Simulation summary

Compound & Symmetry & System & Functional & Phonon frequency at 50% of cumulative κ$_{lat}$ (grain size 100 nm) [cm^-1] & Phonon frequency at 90% of cumulative κ$_{lat}$ (grain size 100 nm) [cm^-1] \\
\hline
CrMn$_5$O$_{12}$ & C2/m & T = 300 K & r²SCAN+U+rVV10 & 173 & 344 \\